We ran r²SCAN+rVV10 on Pca2_1 ZrO2:(Gd,Sc) with 3.12% Gd and 3.12% Sc on the cation sublattice and 1.56% charge-compensating V_O on the O sublattice (stress-free, one quasi-random Zr30GdScO63 cell, uniform polarization reversal through the tetragonal structure) (remark: this method missed its lab check; real films switch at far lower fields) and found that its intrinsic coercive field from the maximum slope of the switching path, forward is 8.4 MV/cm and its intrinsic coercive field from the maximum slope of the switching path, backward is 7.2 MV/cm.